Calculated properties

With r²SCAN ΔSCF on r²SCAN+rVV10 geometries, we obtain for a Hf atom (bonded to 4 Cl, and to 2 O of the surface) of intact adsorbed HfCl4 on α-quartz SiO2(0001) with 9.7 geminal silanols per nm² (coverage 0.70 per nm²) (remark: not checked against measurements; less sure for a transition metal in a compound) an E_B(Hf 4f7/2) − E_B(Hf 4f7/2 of Hf bonded to 4 Cl in gas-phase HfCl₄) of -1.37 eV, an initial-state component of the Hf 4f7/2 binding energy shift with respect to Hf coordinated by 4 Cl atoms in gaseous HfCl₄ of -0.60 eV and a screening contribution to the Hf 4f7/2 binding energy shift with respect to Hf bound to 4 Cl atoms in gaseous HfCl₄ of -0.77 eV.